With r²SCAN+U, we obtain for Fe2V2O7 (space group C2/m, no. 12) an electron band mass of 4.40 m_e.
With r²SCAN+U, we obtain for La2CuTiO6 (space group P2_1/c, no. 14) a Cu quadrupolar coupling magnitude of 123 MHz, a highest ν_NQR(Cu) of 61.6 MHz, a zz component of the Ti electric-field-gradient tensor in its principal axis system of 2.34 ×10²¹ V/m², a Ti quadrupolar asymmetry parameter ηQ of 0.91, a Ti quadrupolar coupling magnitude of 14.0 MHz and a highest ν_NQR(Ti) of 2.73 MHz.
Calculations on V2Ni21B6 (space group Fm-3m, no. 225) with r²SCAN yield a number of electrons in occupied 3d states per V atom of 3.8, an occupied V 3d band center relative to the Fermi level of -2.57 eV, a number of electrons in occupied 3d states per Ni atom of 8.8, an occupied Ni 3d band center relative to the Fermi level of -2.32 eV, a number of electrons in occupied 2p states per B atom of 2.8 and an occupied B 2p band center relative to the Fermi level of -4.95 eV.
With r²SCAN+rVV10, we obtain for Ag5Te2Se2 (space group C2/m, no. 12) an orbital-resolved DOS at EF for Ag 4d (eV⁻¹ per Ag atom) of 0.11, an orbital-resolved DOS at EF for Te 5s (eV⁻¹ per Te atom) of 0.013, an orbital-resolved DOS at EF for Te 5p (eV⁻¹ per Te atom) of 0.62 and an orbital-resolved DOS at EF for Se 4p (eV⁻¹ per Se atom) of 0.45.
With r²SCAN, we obtain for ScMgCu2 (space group P4/mmm, no. 123) an average volume of scandium atoms by Bader partitioning of 11.2 Å³, an average volume of magnesium atoms by Bader partitioning of 6.2 Å³ and an average volume of copper atoms by Bader partitioning of 23.7 Å³.
Calculations on Sr2AuP (space group R3m, no. 160) with r²SCAN+rVV10 yield an energy spacing of the two uppermost valence bands of 0.00 eV.
Calculations on ErIrGe2 (space group Immm, no. 71) with r²SCAN yield a L* of 72, a redness (a*) of 0.00, a b* (CIELAB color) of 0.00 and a chroma in the CIE L*a*b* colour space of 1.
With HSE, we obtain for AgInSe2 (silver indium diselenide) (space group R-3m, no. 166) a calculated minimum direct band gap of 0.27 eV, a calculated SOC-corrected band gap of 0.15 eV and a calculated Eg^dir (with SOC) of 0.22 eV. Measurements on AgInSe2 (chalcopyrite, I-42d) find a band gap of 1.24 eV and a band gap of 1.24 eV (direct).
Calculations on K2U3O8(IO3)4 (space group P-1, no. 2) with r²SCAN yield an electron band mass of 36.00 m_e.
Calculations on FeIrO4 (space group P2/c) with r²SCAN+U yield a zz component of the Fe electric-field-gradient tensor in its principal axis system of -1.52 ×10²¹ V/m² and a Fe quadrupolar asymmetry parameter ηQ of 0.79.
Calculations on Mg3Au8 (space group C2/m, no. 12) with r²SCAN yield a mean atoms-in-molecules (AIM) charge on Mg of 1.65 e and a mean atoms-in-molecules (AIM) charge on Au of -0.62 e.
With r²SCAN + spin-orbit coupling, we obtain for SnH2F2 (space group P21) a hole-band spin splitting of 9 meV, a conduction band spin-splitting energy of 14 meV and a spin-splitting parameter α of the conduction band of 0.24 eV Å.